DFT results

Formula	Symmetry	System	Method	Remark	Result
In$_4$Al$_4$PAs$_7$	R3m, no. 160	neutral vacancy on the In sublattice (VIn) (site 1 of 4), relative to the pure elements, supercell of 48 atoms	LDA	doubtful: it includes the strain energy of another functional's geometry	E$_f$ 3.47 eV
CdMn$_2$Br$_6$	C2/m, no. 12	-	rev-vdW-DF2	-	formation energy per atom -1.00 eV/atom
Pb$_4$SnSTe$_4$	Cm, no. 8	Sb incorporated on the Te sublattice (SbTe) (site 4 of 4), 1/12 substitution	HSE06	-	theoretical width of the largest electronic gap close to E$_F$ 0.787 eV; theoretical energy gap between occupied and unoccupied states 0.000 eV
CaNbB$_4$	P6/mmm, no. 191	(11$\bar{2}$0) surface plane, thickness t = 7.7 Å	r²SCAN	-	surface energy 2.52 J/m2